Simulation summary

Within HSE06 on r2SCAN geometries, an O atom (bonded to 2 In and 1 Ga; 3.29 Å from the defect) at an O vacancy (charge +2; the missing O was bonded to 1 In, 1 Ga and 2 Zn; nearest metals Zn at 2.4 Å, Zn at 2.4 Å, Ga at 2.6 Å, Zn at 3.3 Å and Ga at 3.4 Å) in amorphous indium gallium zinc oxide with an atomic ratio of In:Ga:Zn = 1:1:2 (remark: such values missed their lab check; a learned potential made the glass; includes a lasting rearrangement of the glass; the sign means little, as η is near 1) is found to have a quadrupole coupling C_Q of ¹⁷O of 4.09 MHz. Within binary-encounter-Bethe (BEB) theory on Hartree-Fock orbitals with an ωB97M-V threshold, gaseous SiF(NCO) (name: fluoro(isocyanato)silicon) (remark: not checked against measurements) is found to have a total electron-impact ionization cross section at 12 eV of 0.246 Å², a total electron-impact ionization cross section at 15 eV of 0.838 Å², a total electron-impact ionization cross section at 20 eV of 2.01 Å², a total electron-impact ionization cross section at 30 eV of 4.36 Å², a total electron-impact ionization cross section at 50 eV of 6.61 Å² and a total electron-impact ionization cross section at 70 eV of 7.36 Å². Within DFT (r2SCAN), an O atom (bonded to 2 In and 2 Zn; 2.95 Å from the defect) at interstitial H (charge +1; as a hydroxyl; nearest metals Ga at 2.4 Å, Zn at 2.5 Å, Zn at 2.7 Å, Zn at 2.8 Å and Ga at 3.0 Å) in amorphous InGaZnO4 (remark: such values missed their lab check; a learned potential made the glass) is found to have a quadrupole coupling C_Q of ¹⁷O of 3.28 MHz and a field-gradient asymmetry η of 0.28. The reaction HfCl4 → HfCl3* + Cl* at a full inhibitor layer of 1,2-ethanedithiol (bound by ethanedithiol → C2H4* + 2 S* + H2; 2.0 per nm²), less one molecule per cell, on bare W(110) (1.48 nm² cell) was studied in optB88-vdW//r2SCAN+rVV10 (remark: not checked against measurements; the inhibitors move aside, over an unknown barrier), where its reaction energy (from the separated reactants to the adsorbed products) equals -1.72 eV. Within r2SCAN+rVV10, the reaction O-H* + Hf(NEtMe)4 → O-Hf(NEtMe)3* + HNEtMe (Hf(NEtMe)4 = tetrakis(ethylmethylamido)hafnium) at a full inhibitor layer of (dimethylamino)trimethylsilane (bound by SiMe3(NMe2) + H* → SiC3H9* + C2H7N; 2.8 per nm²), less one molecule per cell, on amorphous SiO2 with 4.1 OH/nm² (slab cell with a surface area of 1.45 nm²) (remark: not checked against measurements; from a constrained structure, not a true saddle; one patch of a glass that a learned potential made; the slab has a lower form) is found to have a transition-state energy (relative to the separated reactants) of -0.53 eV and an activation barrier (from the adsorbed state) of 0.28 eV. H loss from adsorbed cyclopentadienyl to give cyclo[CCHCHCHCH]* and H* on Ru(10-15) was studied in harmonic transition-state theory on RPBE//rev-vdW-DF2, where its log10 of the forward rate constant in s⁻¹ (200 °C) equals 7.0, its log10 of the forward rate constant in s⁻¹ (300 °C) equals 8.1, its log10 of the forward rate constant in s⁻¹ (400 °C) equals 8.8 and its log10 of the backward rate constant in s⁻¹ (300 °C, per site at unit coverages) equals 6.7. Within DFT (r2SCAN), an O atom (bonded to 3 In and 1 Zn; 3.16 Å from the defect) at an O vacancy holding one H (charge +1; as H on metal; the missing O was bonded to 3 In and 1 Ga; nearest metals In at 2.2 Å, In at 2.2 Å, In at 2.3 Å, Ga at 2.4 Å and In at 3.1 Å) in amorphous indium gallium zinc oxide with an atomic ratio of In:Ga:Zn = 4:1:1 (remark: not checked against measurements; a learned potential made the glass; without the cell's charged background, about 0.2 eV higher per unit of positive charge; with the core hole its sign may differ) is found to have an initial-state O 1s binding-energy shift (relative to its element's mean in the defect-free film) of -0.13 eV and an initial-state O 1s binding-energy shift (relative to the same atom without the defect) of 0.15 eV. Within r2SCAN on r2SCAN+rVV10 geometries, a free-standing (101) slab of tetragonal (P42/nmc) HfO2 with 6 cation layers (Miller indices based on a 3.6 × 3.6 × 5.2 Å unit cell, unpassivated, 2 Y_Hf + 1 V_O per 45 Å² cell, Y in the first subsurface cation layer) (remark: the same calculation in r2SCAN+rVV10 missed its lab check; the doped film is only metastable; the doped film is only metastable with the dopants in the middle) is found to have a segregation energy from the film's middle (negative if favorable) of -0.490 eV per Y. Within ωB97M-V/SMD//B3LYP-D4, Si–C bond cleavage by HF in the low-k organosilicate cluster model Si(OSiH3)(OH)2-CH3 in aqueous solution (associative attack at 1 molar etchant, with 3 more water molecules included explicitly) (remark: this method missed its lab check) is found to have a Gibbs energy of the reactant complex relative to the separated reactants (25 °C) of 18.7 kJ/mol, a Gibbs energy of the first transition state relative to the separated reactants (Si-F forms and 4 H transfers, 25 °C) of 113.6 kJ/mol, a Gibbs energy of the intermediate relative to the separated reactants (adduct, 25 °C) of 43.2 kJ/mol, a Gibbs energy of the second transition state relative to the separated reactants (Si-C breaks and 3 H transfers, 25 °C) of 162.5 kJ/mol and a Gibbs energy of the product complex relative to the separated reactants (25 °C) of -95.0 kJ/mol. Within LAK ΔSCF on r2SCAN geometries, an In atom (neighbours O at 2.14, 2.16, 2.17, 2.26 and 2.29 Å; H at 1.88 Å; nearest metal Zn at 3.18 Å; 1.88 Å from the defect) at an O vacancy holding two H (charge 0; as two H on metals; the missing O was bonded to 2 In and 1 Ga; nearest metals Ga at 1.8 Å, In at 2.1 Å, In at 2.4 Å, Ga at 3.4 Å and Zn at 3.5 Å) in amorphous indium gallium zinc oxide with an atomic ratio of In:Ga:Zn = 3:1:2 (remark: not checked against measurements; a learned potential made the glass) is found to have a core-level In 3d binding-energy shift (relative to its element's mean in the defect-free film) of -0.20 eV. F2 on amorphous Al2O3 (7.2 F per nm²) (adsorbed without dissociation, 0.90/nm²) was studied in r2SCAN+rVV10 (remark: one small patch, and a learned potential made the glass; the surface is metastable, as it has a lower form; at best metastable, as a reacted form is lower in r2SCAN+rVV10), where its net Bader charge on the adsorbate equals -0.11 e and its vacuum level shift on adsorption equals -0.13 eV. Within DFT (r2SCAN), Ta (Im-3m) (remark: not checked against measurements) is found to have a bulk ballistic conductance per area at 300 K (along [1-21]) of 1.72 ×10¹⁵ S/m². nitrogen substituting for oxygen in amorphous indium gallium zinc oxide (In:Ga:Zn = 2:2:1) (threefold O site in the pristine host, with Ga at 1.79 Å and In at 2.10 and 2.12 Å) was studied in DFT (r2SCAN) (remark: a learned potential made the glass; not checked against measurements, and a related check on crystals missed; a single hole may be bound too weakly; one site in one model), where its transition level below conduction band (+1/0) equals 1.51 eV, its transition level below conduction band (0/-1) equals 0.25 eV, its transition level above valence band (+1/0) equals 0.10 eV and its transition level above valence band (0/-1) equals 1.36 eV. A full inhibitor layer of aniline (bound by aniline + OH* → C6H6N* + H2O) on hydroxylated (0001) face of hexagonal wurtzite ZnO with OH in bridging positions at 5.6 groups per nm² (1.44 nm² supercell, coverage of 4.9 molecules/nm²) was studied in optB88-vdW//r2SCAN+rVV10 (remark: r2SCAN+rVV10 missed its lab check on layers' densities and losses; the full layer is unfavourable at 200 °C and 100 Pa), where its mean reaction energy per molecule equals -0.03 eV and its reaction energy of putting back the most weakly held molecule equals 0.36 eV. Within RPBE//rev-vdW-DF2, Al(CH3)3 adsorbed on Al/Ni-terminated NiAl(110) precovered with 1.2 iPr-amd per nm² (1.64 nm² cell, iPr-amd: N,N'-diisopropylacetamidinate) (remark: the same calculation in rev-vdW-DF2 missed its lab check on clean surfaces; the clean surface's cell may differ in width) is found to have a change in adsorption energy from the clean surface (positive if weaker) of 1.17 eV. the electron-induced dipolar dissociation of gaseous ScH2(OH) into H⁻ and ScH(OH)⁺ was studied in B2GP-PLYP-D3(BJ)//ωB97X-D3(BJ) (remark: not checked against measurements), where its thermochemical threshold energy at 0 K equals 8.83 eV. A Si–N defect pair (Si_{In}–N_{O}) in bixbyite indium sesquioxide (Ia-3, cubic) (charge 0, C1 symmetry, local vibrational mode: the 2nd highest of 7 found about its light atoms, mainly a stretch of O-Si) was studied in DFT (r2SCAN) (remark: the structure may be metastable in r2SCAN), where its share of the mode's kinetic energy (on an O 1.71 Å from the defect's Si) equals 0.60, its share of the mode's kinetic energy (on the defect's Si) equals 0.25, its share of the mode's kinetic energy (on an O 1.72 Å from the defect's Si) equals 0.03, its share of the mode's kinetic energy (on a nearby O) equals 0.02 and its angle of the motion from a ⟨111⟩ direction (for the defect's Si) equals 17 degrees. One impact of a neutral 14.3 eV Xe atom on bare Pt(111) surface (incidence angle 45° from the surface normal, impact parameters 1.71 and 0.47 Å to two top-layer Pt atoms, slab at 0 K, at peak force on the projectile) was studied in RPBE on r2SCAN geometries (remark: not checked against measurements; one trajectory, not a mean), where its potential energy (relative to the slab at rest and the projectile far away) equals 5.95 eV. *MoF6 → *MoF5 + *F on Mo(321) predosed with hydrogen to 10.8 atoms nm⁻² (lateral cell area: 1.11 nm²) was studied in rev-vdW-DF2 (remark: further bonds break past the saddle), where its Mo-F distance in the transition state (breaking bond) equals 2.55 Å, its magnitude of the transition state's imaginary frequency (rigid slab) equals 47 cm-1, its net Bader charge on the adsorbate in the transition state equals -1.77 e and its zero-point correction to the forward barrier equals -0.01 eV. Within one-shot HSE06 on r2SCAN+rVV10 orbitals and geometries, an unsupported (100) nanosheet comprising 6 cationic layers of orthorhombic Pbcn-ZrO2 (5.0 × 5.6 × 5.2 Å cell setting, -1.5% equibiaxial strain, adsorbate-free) (remark: not checked against measurements; the Pbcn crystal isn't quite a minimum; the film left that phase as it relaxed, and what it became depends on the search; the k-mesh can miss a band edge) is found to have an ionisation energy (mean of both faces) of 8.39 eV, an electron affinity (mean of both faces) of 3.29 eV and a calculated band gap (counting any surface states) of 5.10 eV. Within r2SCAN on HSE06 geometries, a vacancy–vacancy defect pair (V_{N}–V_{Al}) in wurtzite aluminium nitride (P63mc, hexagonal) (charge -1, spin 1/2, about Cs symmetry, nucleus: Al with 3 N at 1.82 to 1.84 Å, 3.37 Å from the atom with the most spin) (remark: the isotropic part lacks core polarization) is found to have an isotropic ²⁷Al hyperfine coupling a of 36.0 MHz and an axial ²⁷Al hyperfine coupling b (A∥ = a + 2b) of 10.2 MHz. A H–Pd defect pair (H_{i}–Pd_{Si}) in elemental silicon-I (charge 0, spin 1/2, about C1 symmetry, nucleus: Si with 4 Si at 2.35 to 2.36 Å, 3.85 Å from the atom with the most spin) was studied in DD-PBE0 on HSE06 geometries (remark: the isotropic part lacks core polarization), where its isotropic ²⁹Si hyperfine coupling a equals -18.9 MHz and its axial ²⁹Si hyperfine coupling b (A∥ = a + 2b) equals -3.67 MHz. HfCl4 adsorbed on a full inhibitor layer of trimethoxy(propyl)silane (bound by Si(nPr)(OMe)3 + H* → SiC5H13O2* + CH4O; 2.5 per nm²) on amorphous HfO2 with 6.7 OH/nm² (slab cell with a surface area of 1.19 nm²) was studied in rev-vdW-DF2//r2SCAN+rVV10 (remark: not checked against measurements; includes a rearrangement of the surface; it binds more strongly between the inhibitors; one patch of a glass that a learned potential made), where its molecular adsorption energy (negative if bound) equals -0.86 eV. Within ωB97X-D3(BJ), gaseous GaMe(iPr) (name: isopropyl(methyl)gallium) is found to have a zero-point energy of 3.491 eV. The reaction NH2* + benzotriazole → C6H4N3* + NH3 on a-Si3N4 with 4.3 NH2/nm² and 4.3 NH/nm² (at a gas pressure of 10 Pa, in a 1.16 nm² simulation cell) was studied in transition-state theory on ωB97M-V//r2SCAN+rVV10 (remark: r2SCAN+rVV10 missed its lab check on sticking probabilities; its edge-sharing tetrahedra may be unusually reactive; one patch of a glass that a learned potential made; the saddle may be that of another motion; the slab has a lower form), where its log10 of the net rate per site in s⁻¹, ignoring competing reactions (150 °C) equals -2.3, its log10 of the net rate per site in s⁻¹, ignoring competing reactions (250 °C) equals -1.8, its log10 of the net rate per site in s⁻¹, ignoring competing reactions (350 °C) equals -1.5 and its log10 of the net rate per site in s⁻¹, ignoring competing reactions (450 °C) equals -1.3. An O atom (bonded to 3 In and 1 Zn at 2.09 to 2.23 Å) in amorphous indium gallium zinc oxide with an atomic ratio of In:Ga:Zn = 3:1:1 (pristine, quenched model 4) was studied in HSE06 on r2SCAN geometries (remark: such values missed their lab check; a learned potential made the glass), where its quadrupole coupling C_Q of ¹⁷O equals 4.00 MHz. calcium- and titanium-codoped wurtzite GaN, with 4.17% and 4.17% of cation sites occupied, respectively (stress-free, Ga44Ca2Ti2N48 SQS supercell, one configuration, monodomain) was studied in DFT (LDA) (remark: the same calculation in r2SCAN+rVV10 missed its lab check), where its piezoelectric constant d33 equals 3.6 pm/V, its piezoelectric constant d31 equals -1.8 pm/V, its piezoelectric constant d15 equals -3.6 pm/V and its piezoelectric constant d33,f of a clamped film (along c) equals 2.55 pm/V. the surface step SiClOC(CH3)(CHC(CH3)(O))* → acac* + SiCl* on the Co/Si-terminated CoSi(100) surface (acac: acetylacetonate) was studied in harmonic transition-state theory on rev-vdW-DF2 (remark: this method missed its lab check on barriers; the saddle has no imaginary mode on a rigid slab), where its log10 of the forward rate constant in s⁻¹ (200 °C) equals 6.8, its log10 of the forward rate constant in s⁻¹ (300 °C) equals 7.9, its log10 of the forward rate constant in s⁻¹ (400 °C) equals 8.7 and its log10 of the backward rate constant in s⁻¹ (300 °C, per site at unit coverages) equals 10.0. Within r2SCAN+rVV10, one Ni atom on free-standing monolayer 1H-WS2 with a vacancy of one W and three of its S neighbours (cut from the upper face) (where it lands from above, in a periodic sheet of 77 atoms) is found to have a highest filled level relative to the vacuum (on the atom's side) of -5.56 eV and a lowest empty level relative to the vacuum (on the atom's side) of -5.13 eV. Within PBE0-D3(BJ)//ωB97X-D3(BJ), the gas-phase dissociative electron attachment e⁻ + MoCpCl(CO) → MoCp(CO)⁻ + Cl (remark: not checked against measurements; a ground state's spin is unsure) is found to have a thermochemical threshold energy at 0 K of 3.72 eV. cubic yttrium dodecaboride (Fm-3m, cubic) (r2SCAN lattice parameters and atomic positions) was studied in HSE06 + Boltzmann transport with a constant mean free path (remark: not checked against measurements), where its transverse orbital magnetoresistance Δρ/ρ (averaged over three axes, with field times mean free path at 100 T nm) equals 0.31 %, its transverse orbital magnetoresistance Δρ/ρ (averaged over three axes, with field times mean free path at 1000 T nm) equals 14 %, its longitudinal orbital magnetoresistance Δρ/ρ (averaged over three axes, with field times mean free path at 100 T nm) equals 0.16 % and its longitudinal orbital magnetoresistance Δρ/ρ (averaged over three axes, with field times mean free path at 1000 T nm) equals 5.4 %. the gas-phase dissociative ionization e⁻ + BMe2(OEt) → BMe(OEt)⁺ + CH3 + 2 e⁻ was studied in B2GP-PLYP-D3(BJ)//ωB97X-D3(BJ) (remark: not checked against measurements), where its thermochemical threshold energy at 0 K equals 9.76 eV.